When Ni₄SiGe₃ (space group R3) is calculated with r²SCAN+rVV10 (remark: doubtful: it includes the strain energy of another functional's geometry), the enthalpy of formation is -0.15 eV per atom. When SrPbTi2O6 (space group P4/mmm) (+1.5% biaxial strain in the (001) plane, other dimensions held) is calculated with PET-MAD-S 1.6 (machine-learned potential), the E(ε) − E(0) is 6.904 meV/atom and the average in-plane stress (tensile positive) is 5.900 GPa. We ran r2SCAN on yttrium orthoaluminate (space group I4/mcm) and found that its energy relative to the Pm3̄m phase is -77.02 meV/atom. We ran PET-OMat-S (machine-learned potential) on 21R-silicon carbide (+1.5% strain along [0001], no Poisson relaxation) and found that its E(ε) − E(0) is 3.631 meV/atom and its uniaxial stress (tension positive) is 7.443 GPa. When InAlSb₂ (space group P4̄m2) is calculated with HSE06@PBE, the computed E_g is 1.07 eV. We ran r2SCAN on Zn₂HfZrO₆ (space group Fm3̄m) (remark: without LO-TO splitting) and found that its maximum zone-center phonon frequency (no LO-TO splitting) is 935 cm-1. When Nd₂NiO₄ (space group I4/mmm) is calculated with PBEsol+U (remark: not the ground state; doubtful), the density of states within about 0.2 eV of the Fermi energy is 0.244 states/eV per atom and the DOS spin polarization near E_F is -37.10 %. We ran r2SCAN on CaPd₂As₂ (space group I4/mmm) (lattice parameters set to BaPd₂As₂ values) and found that its ⟨d_NN⟩ is 2.770 angstrom and its ⟨d⟩ from the Ca site to its 18 NNs is 3.516 angstrom. When GeSb₂S₄ (space group R3m) is calculated with rVV10, the compression modulus is 40 GPa. When TaGe (space group R3̄m) is calculated with rev-vdW-DF2, the mass density is 10.80 g/cm^3, the ⟨d_NN⟩ is 2.708 angstrom, the cell length a is 2.853 angstrom, the unit cell dimension c is 33.18 angstrom and the mean first-shell distance ⟨R⟩ for the Ta site is 2.708 angstrom. We ran PET-OMat-S (machine-learned potential) on Ti2PdNiSi4 (space group Pm) (remark: without LO-TO splitting) and found that its maximum zone-center phonon frequency (no LO-TO splitting) is 364 cm-1. When α-mercuric iodide ((001) in-plane biaxial strain of -1.2%) is calculated with PBE+D3(BJ), the ε_⊥ (normal to the (001) plane) is 1.681 %.